According to r2SCAN with spin–orbit coupling, AuAlS2 (P63/mmc) has a undoped carriers of each sign (900 K) of 1.4e+15 per cm³.
At the r2SCAN with spin–orbit coupling level, Sr2CdUO6 (P21/c) shows a undoped carriers of each sign (900 K) of 1.9e+16 per cm³.
According to r2SCAN with spin–orbit coupling, Mg2Al2Te2Se3 (P-3m1) has a undoped carriers of each sign (900 K) of 2.9e+14 per cm³.
According to HSE06 with spin–orbit coupling, Ag3VO4 (C2/c) has a undoped carriers of each sign (900 K) of 9.7e+14 per cm³.
At the r2SCAN with spin–orbit coupling level, CsBa2Nb3O10 (P4/mmm) shows a undoped carriers of each sign (900 K) of 1.2e+15 per cm³.
At the HSE06 with spin–orbit coupling level, alpha-GeSe shows a undoped carriers of each sign (600 K) of 2.3e+14 per cm³.
According to HSE06 with spin–orbit coupling, YbB6 (Pm-3m) has a undoped carriers of each sign (300 K) of 5.8e+19 per cm³, a undoped carriers of each sign (600 K) of 1.8e+20 per cm³ and a undoped carriers of each sign (900 K) of 3.4e+20 per cm³.
At the r2SCAN with spin–orbit coupling level, CuAuAl2O4 (P-6m2) (remark: The undoped crystal's own electrons and holes change the coefficient by 10 μV/K or more up to 10¹⁸ per cm³ at 900 K, and the second set's often at heavier doping and lower temperature too. Those values hang on the gap, and on giving electrons and holes the same relaxation time. r2SCAN usually makes a gap too narrow. HSE06 gives these bands a gap of 2.11 eV) shows a undoped carriers of each sign (600 K) of 6.1e+14 per cm³.
According to HSE06 with spin–orbit coupling, BaLa2TiN4 (Cmcm) has a undoped carriers of each sign (900 K) of 1.5e+15 per cm³.
At the HSE06 with spin–orbit coupling level, KNbS2 (P63/mmc) shows a undoped carriers of each sign (600 K) of 3.6e+14 per cm³.
At the r2SCAN with spin–orbit coupling level, LaScS3 (Pnma) shows a undoped carriers of each sign (900 K) of 4.5e+14 per cm³.
According to HSE06 with spin–orbit coupling, Ca5Te4S (Immm) has a undoped carriers of each sign (900 K) of 2e+14 per cm³.